Be substituting for Pd in amorphous Pd80Si20, averaged over the different sites by RPBE on r2SCAN geometries (remark: not checked against measurements; a learned potential made the glass; some hops differ from the host atom's; only 2 sites gave a value; sites were chosen for an easy hop of the host's atom) → vacancy binding energy, Eb, with a neighbouring Pd vacancy (positive if attractive) -0.15 eV
thermal (plasma-free) ALD of Co on Co(0001), Co2(CO)8 + (CH3)2NNH2 chemistry, doses: 10 Pa for 2 s then 100 Pa for 10 s, with 5 s purges by a mean-field microkinetic model on RPBE//rev-vdW-DF2 (worse than guessing on published processes) (remark: this model missed its lab check; the model has no sink for the precursor's carbon, so any that stays limits growth; saturation is unsure, as dense layers rebuild the surface; unlimited, CVD-like growth from an endless supply of gas, with solid C favoured) → net Co deposition per ALD cycle at 100 °C 2300 atoms/nm², net Co deposition per ALD cycle at 200 °C 110000 atoms/nm², net Co deposition per ALD cycle at 300 °C 170000 atoms/nm²
tetragonal MoSi2 (space group I4/mmm, tetragonal), Ga_i migration by PBEsol on r2SCAN geometries (remark: not checked against measurements) → migration barrier within the (001) plane 0.43 eV, barrier to long-range 3D migration 2.87 eV
monoclinic HfO2 (space group P21/c), Ti on Hf's site next to Zr on Hf's site, charge +1, spin 1/2, about C1 symmetry, nucleus: Ti with 7 O at 1.88 to 2.24 Å, part of the defect, 2.06 Å from the atom with the most spin by DD-PBE0 on HSE06 geometries → local spin population from Voronoi analysis -0.035 electrons